Formula & Space group & System & Functional & Remark & Result \\
\hline
interstitial F in amorphous In-Ga oxide (In:Ga = 2:1) & - & at a site where it rests at charge -1 as a fluoride ion, with F bonded to Ga at 2.04 Å, In at 2.41 Å, In at 2.49 Å, Fermi level at the conduction band minimum, against ½F2 & HSE06 & a learned potential made the glass; not checked against measurements; one site in one model & formation energy (charge -1) -2.85 eV \\
splitting of a free PHBr molecule into neutral PH and Br fragments & - & - & CCSD(T)//ωB97X-D3(BJ) & not checked against measurements & bond dissociation energy at 0 K 2.63 eV \\
amorphous gallium-zinc oxide (2:1 Ga:Zn) & - & Ga atom (neighbours O at 1.80, 1.80 and 1.92 Å; nearest metal Ga at 2.80 Å; 1.65 Å from the defect) with the most spin in its sphere at an O vacancy holding one H (charge 0; as H on metal; the missing O was bonded to 2 Ga and 1 Zn; nearest metals Ga at 1.6 Å, Ga at 1.8 Å, Zn at 2.1 Å, Ga at 3.2 Å and Ga at 3.3 Å) & HSE06 on r2SCAN geometries & not checked against measurements; a learned potential made the glass; this method's Ga and In couplings were 30 to 70% too small in two measured radicals; the isotropic part lacks core polarization; this form is never the stable one in HSE06 & isotropic ⁶⁹Ga hyperfine coupling 1062 MHz; principal ⁶⁹Ga hyperfine value (smallest in size) 993 MHz; principal ⁶⁹Ga hyperfine value (middle in size) 995 MHz; principal ⁶⁹Ga hyperfine value (largest in size) 1197 MHz \\
amorphous phase of In-Ga-Zn-O with 3:1:2 cation stoichiometry & - & hydroxyl's O at interstitial H (charge +1) & r2SCAN ΔSCF & a learned potential made the glass; without the cell's charged background, about 0.2 eV higher per unit of positive charge; some sites aren't minima in HSE06; some sites include a lasting rearrangement of the glass & core-level O 1s binding-energy shift (relative to its element's mean in the defect-free film, mean over 22 sites) 1.50 eV; core-level O 1s binding-energy shift (relative to its element's mean in the defect-free film, lowest of 22 sites) 0.76 eV; core-level O 1s binding-energy shift (relative to its element's mean in the defect-free film, highest of 22 sites) 2.06 eV; core-level O 1s binding-energy shift (relative to its element's mean in the defect-free film, mean over the 3 sites where it's bonded to 2 In) 1.44 eV; core-level O 1s binding-energy shift (relative to its element's mean in the defect-free film, mean over the 7 sites where it's bonded to 2 In and 1 Zn) 1.51 eV; core-level O 1s binding-energy shift (relative to its element's mean in the defect-free film, mean over the 5 sites where it's bonded to 3 In) 1.56 eV \\
gas-phase dissociative electron attachment e⁻ + SiMe2Br2 → SiMe2Br⁻ + Br & - & - & B2GP-PLYP-D3(BJ)//ωB97X-D3(BJ) & not checked against measurements & thermochemical threshold energy at 0 K 2.53 eV \\
intermediate in the aqueous cleavage of the Si-C bond of Si(OH)3-CH2SiH3 (a cluster model of SiC or SiCO) by F⁻ & - & 6 further explicit waters, etchant at 1 mol/L, associative path; at this point: adduct & ωB97M-V/SMD//B3LYP-D4 & - & Si-C Wiberg bond order (bond to the leaving group) 0.73; intrinsic atomic orbital charge on the central Si 1.80 e; intrinsic atomic orbital charge on the leaving C -1.11 e; Si-F Wiberg bond order (new bond) 0.41 \\
diamond (C) & - & substitutional Mn & r2SCAN with HSE06 band edges & such peaks were too low in GaN; this method missed its lab check on levels & emission peak if radiative (hole capture at charge -1) 3.10 eV \\
clean Ru(0001) & - & reaction Ru(EtCp)2 → C14H17Ru* + H* (by C-H scission; Ru(EtCp)2 = bis(ethylcyclopentadienyl)ruthenium) at a full inhibitor layer of acetic acid (bound by AcOH → C2H3O2* + ½ H2; 7.6 per nm²), supercell area of 1.57 nm² & r2SCAN+rVV10 & not checked against measurements; from a constrained structure, not a true saddle; the inhibitors move aside, over an unknown barrier & transition-state energy (relative to the separated reactants) 3.10 eV; activation barrier (from the adsorbed state) 3.63 eV; shift of the transition-state energy by the inhibitor (inhibited less uninhibited surface, each at its best site) 5.40 eV \\
reaction of F⁻(aq) with the low-k SiOCH model cluster Si(CH₃)₂(OH)-OH that breaks the Si–O bond & - & with 3 extra explicit water molecules and 1 M etchant, via an associative route & DLPNO-CCSD(T)/CBS//B3LYP-D4 plus ωB97M-V/SMD solvation & this method missed its lab check; the change with temperature is unreliable & log10 of the Eyring rate per bond in s⁻¹ (80 °C, 1 mol/L of etchant) -3.8 \\
the reaction SiH2F2* → SiHF2* + H* on Si-terminated TaSi2(10-12) & - & - & RPBE//rev-vdW-DF2 & not checked against measurements & reaction energy (each species adsorbed separately) -0.18 eV \\
monoclinic ZrO₂ & P2₁/c, no. 14 & zirconium vacancy (VZr), μ_tot(q = 0) = 0 μB, μ_tot(q = -1) = 1 μB & HSE06 & a lower electronic state was found; one vibration describes it poorly; from an extrapolated curve; such barriers missed their lab check, and real ones can be far lower & classical capture barrier from the configuration-coordinate curves (electron capture at charge 0) 0.08 eV; Marcus capture barrier (electron capture at charge 0) 0.00 eV \\
reaction Ir(acac)3* → Ir(CH3C(O)CC(CH3)O)(acac)2* + H* on Ir(111) precovered with 3.7 NH per nm² & - & 1.61 nm² cell, acac: acetylacetonate & harmonic transition-state theory on r2SCAN+rVV10//rev-vdW-DF2 & the same calculation in rev-vdW-DF2 missed its lab check on clean surfaces' barriers; the layer rearranges into a higher form than its reference, and a lower one may exist; the search may have missed a lower arrangement of the layer; any barrier to entering the layer is left out; may be too fast, as any rise to the separated fragments isn't counted & log10 of the reaction probability per collision from the gas (300 °C, if the layer doesn't block it) 0.0 \\
cleavage of the Si–N bond by H₃PO₄ in water for the Si(NH₂)₃-NHSi(CH₃)₃ cluster model of SiCN & - & with 3 extra explicit water molecules and 1 M etchant, via an associative route & ωB97M-V/SMD//B3LYP-D4 & this method missed its lab check & electronic energy of the third intermediate relative to the separated reactants (adduct) -150.3 kJ/mol; electronic energy of the fourth transition state relative to the separated reactants (H transfer) -133.2 kJ/mol; electronic energy of the fourth intermediate relative to the separated reactants (adduct) -155.0 kJ/mol; electronic energy of the fifth transition state relative to the separated reactants (H transfer) -140.1 kJ/mol; electronic energy of the fifth intermediate relative to the separated reactants (adduct) -151.8 kJ/mol; electronic energy of the sixth transition state relative to the separated reactants (Si-O forms) -115.9 kJ/mol \\
CuZn & Pm3̄m, no. 221 & 1/2[11̄1](110) slip & r²SCAN & - & slip vector length 2.528 Å \\
m-HfO₂ & - & silicon dopant on a hafnium site (SiHf), charge state -2 & PBEsol & - & distance from Si to O (the 5th nearest O) 2.67 Å; stretching force constant between Si and O (the 5th nearest O) -0.1 eV/Å²; distance from Si to O (the 6th nearest O) 2.67 Å; stretching force constant between Si and O (the 6th nearest O) 0.2 eV/Å²; distance from Si to O (the 7th nearest O) 2.73 Å; stretching force constant between Si and O (the 7th nearest O) 0.2 eV/Å² \\
ZrPt & Cmcm, no. 63 & a < c < b & r²SCAN & the lattice has imaginary phonons at 295 K in one or more functionals & lattice constant a 3.442 Å; lattice constant b 10.398 Å; lattice constant c 4.280 Å \\